Simulation summary

r2SCAN on HSE06 geometries predicts that a nearest-neighbor Si(Hf)–Ta(Hf) pair in o-hafnium oxide (space group No. 29) (charge -2, spin 1/2, about C1 symmetry, nucleus: Hf with 7 O at 2.03 to 2.25 Å, 3.48 Å from the atom with the most spin) (remark: hardly checked against measurements for such a metal; the electron may be partly the host's own; the isotropic part lacks core polarization) has a ¹⁷⁷Hf isotropic hyperfine parameter a_iso of 10.6 MHz and an axial part (A∥ − A_iso)/2 of the ¹⁷⁷Hf hyperfine tensor of 0.33 MHz.